DFT results

- Pb2ZrTiO6 [Pmm2], +1% uniaxial strain along [001]: DFT-LDA calculated smallest direct gap 2.297 eV